HSE12 gives GaGe2P in I-42d a calculated direct band gap of 1.418 eV.
mTASK gives AlInO3 in R32 a calculated direct band gap of 4.726 eV.